Computed values

formula; symmetry; functional; E_form [eV atom⁻¹]
rhombohedral Ca3Cd3PdO8; R-3m, rhombohedral; r2SCAN meta-GGA; -1.94
hexagonal Sc6MnIn2; P-62m, hexagonal; r2SCAN meta-GGA; -0.31
orthorhombic Li2LaTcN4; Pmn2_1, orthorhombic; r2SCAN meta-GGA; -0.85
C12H15NO5; P21; r²SCAN+rVV10; -0.32
La4SiSI2; P2/m; r²SCAN+rVV10; -1.55
monoclinic Na3U2TaN6; C2/m, monoclinic; r2SCAN meta-GGA; -1.21
tetragonal SrMgPt; P4/nmm, tetragonal; r2SCAN meta-GGA; -0.80
Y2Pd2Zn15; R-3m; r2SCAN meta-GGA; -0.37
monoclinic TlLaSiSe4; P2_1, monoclinic; r²SCAN+rVV10; -1.23
orthorhombic YAgSnS3; Pnma, orthorhombic; r2SCAN meta-GGA; -1.16
tetragonal Ca2Cu4Zn3Ga; P-4m2, tetragonal; r2SCAN meta-GGA; -0.20
CeTe2; P4/nmm; r²SCAN+rVV10; -1.51
cubic TiVMo2; F-43m, cubic; r2SCAN meta-GGA; -0.07
rhombohedral Sr3Pt7Si2; R-3m, rhombohedral; r2SCAN meta-GGA; -0.99
tetragonal U3Fe2C5; I4/mmm, tetragonal; r2SCAN meta-GGA; -0.16
monoclinic Ba12PdPt5; C2/m, monoclinic; r²SCAN+rVV10; -0.63
monoclinic Mn3Te2Se2; C2/m, monoclinic; r2SCAN meta-GGA; -0.64
monoclinic Na3Li2UO6; C2/m, monoclinic; r2SCAN meta-GGA; -2.33
LaRh3GaB; Cmcm; r2SCAN meta-GGA; -0.73
cubic ZnIr2Se4; Fd-3m, cubic; r2SCAN meta-GGA; -0.49
monoclinic ZrPtZn11; C2/m, monoclinic; r2SCAN meta-GGA; -0.25
hexagonal YRh6Ge4; P-6m2, hexagonal; r2SCAN meta-GGA; -0.78
ScNb3Fe8; R3m; r2SCAN meta-GGA; -0.06
orthorhombic Sr2Ag5In4; Fmmm, orthorhombic; r2SCAN meta-GGA; -0.27